First-principles data

Task: estimate the r²SCAN result for an O interstitial in La-Mg compound La3Mg5 (Cmmm, No. 65).
Answer: O–host binding energy for a single guest atom 5.59 eV, lattice volume expansion due to a single oxygen interstitial -21.5 Å³ and change in the cell's net magnetic moment due to a single oxygen interstitial 0.00 Bohr magnetons

Q: What does r²SCAN+rVV10 give for a (001) slab of cesium tungsten oxide (Cs2WO4) (Pnma, No. 62)?
A: The valence band maximum below the vacuum level is 5.72 eV.

Q: What does r²SCAN give for Zn2AlO2N (Pca21)?
A: The net spin moment is 0.00 Bohr magnetons per atom.

Q: What does r²SCAN give for hafnium cadmium nitride (Hf3CdN) (Pm-3m, No. 221)?
A: The V/N is 17.4 Å^3/atom.

Q: What does HSE give for barium lanthanum titanium oxide (Ba8La15TiO32) (C2/m, No. 12) (remark: the magnetic order is undecided)?
A: The net spin moment is 0.02 Bohr magnetons per atom.

Task: estimate the r²SCAN result for Zr3AlC (Cmcm).
Answer: density ρ 5.70 g/cm³, decomposition energy (negative if stable) 2 meV atom⁻¹, E_coh per atom 6.34 eV atom⁻¹ and total DOS at the Fermi energy 0.67 per eV per atom

Q: What does r²SCAN give for a (302) slab of hafnium zirconium nitride (Hf2ZrN4) (Pnma, No. 62)?
A: The surface energy σ is 1.90 J/m2.

Q: What does r²SCAN+rVV10 give for the Sr-Ni-Zn compound Sr3NiZn2 (Pnma, No. 62)?
A: The formation energy per atom is -0.12 eV atom⁻¹.

Q: What does r²SCAN give for Ag2HgGeS4 (I-42m, No. 121)?
A: The formation energy per atom is -0.29 eV atom⁻¹.

Q: What does r²SCAN give for a (101) slab of barium calcium tungsten oxide (Ba2CaWO6) (I4/m, No. 87)?
A: The surface energy σ is 1.17 J/m2.

Task: estimate the r²SCAN result for a neutral N vacancy in yttrium gallium nitride (Y4Ga2N) (I4/mmm, No. 139).
Answer: change in net spin moment caused by a single vacancy 0.00 Bohr magnetons

Task: estimate the r²SCAN result for LaMnSbO6 (P312, No. 149).
Answer: V/N 13.2 Å^3/atom

Q: What does r²SCAN give for a (11-20) slab of Mg-Nb-Ru compound MgNb2Ru3 (P-3m1, No. 164)?
A: The electron work function is 4.49 eV.

Task: estimate the r²SCAN result for a B interstitial in tantalum nitride (Ta4N5) (I4/m, No. 87).
Answer: B–host binding energy for a single guest atom -3.09 eV, lattice volume expansion due to a single boron interstitial 4.3 Å³ and change in the cell's net magnetic moment due to a single boron interstitial 0.00 Bohr magnetons

Task: estimate the r²SCAN+rVV10 result for In31ZrTe16S32 (Cm, No. 8) (remark: the magnetic order is undecided).
Answer: largest site-resolved magnetic moment 0.36 Bohr magnetons, μ_0M_s 0.00 T and FM stabilisation energy against the most favourable competing order 0.0 meV per magnetic atom

Q: What does r²SCAN give for Cu3VTe2Se2 (Cmm2) (remark: no self-trapped carrier was found)?
A: The self-trapping energy EST for electrons is 0.00 eV.